Calculated properties

orthorhombic arsenic pentoxide (No. 43), biaxially strained by +2.4% in the (100) plane, cell otherwise fixed
functional: PBEsol
mean nearest-neighbour (NN) spacing: 1.686 Å
minimum distance from As to its nearest neighbors: 1.624 Å
d_max from As to its first coordination shell: 1.782 Å

NiIBr, sheet, +2% biaxial strain in its plane
functional: PBEsol
mean nearest-neighbour (NN) spacing: 2.601 Å
vertical height h between the lowest and highest atoms: 2.801 Å
minimum distance from I to its nearest neighbors: 2.660 Å
d_max from I to its first coordination shell: 2.660 Å

β-germanium nitride (No. 176), biaxially strained by -4.5% in the (0001) plane, cell otherwise fixed
functional: PBEsol
mean nearest-neighbour (NN) spacing: 1.796 Å
minimum distance from Ge to its nearest neighbors: 1.788 Å
d_max from Ge to its first coordination shell: 1.813 Å

monoclinic Mo3 Re1 S4 Se4 (No. 6), biaxially strained by +2.4% in the (001) plane, cell otherwise fixed
functional: r²SCAN+D3(BJ)
mean nearest-neighbour (NN) spacing: 2.441 Å
minimum distance from Mo to its nearest neighbors: 2.398 Å
d_max from Mo to its first coordination shell: 2.579 Å

orthorhombic vanadium monotelluride (No. 63), in the unit cell of VSe
functional: PBEsol
mean nearest-neighbour (NN) spacing: 2.562 Å
average Te-site bond length (6 nearest neighbors): 2.565 Å

NaGaTe2 (I4/mcm), on the lattice of NaInTe2
functional: PBEsol
mean nearest-neighbour (NN) spacing: 2.892 Å
average Ga-site bond length (4 nearest neighbors): 2.680 Å

cubic calcium hafnate (No. 221), in the unit cell of CaTiO3
functional: r²SCAN
mean nearest-neighbour (NN) spacing: 2.086 Å
average Hf-site bond length (6 nearest neighbors): 1.926 Å

4H-zinc sulfide, biaxially strained by +1.6% in the (10-10) plane, cell otherwise fixed
functional: PBEsol
mean nearest-neighbour (NN) spacing: 2.338 Å
minimum distance from Zn to its nearest neighbors: 2.337 Å
d_max from Zn to its first coordination shell: 2.351 Å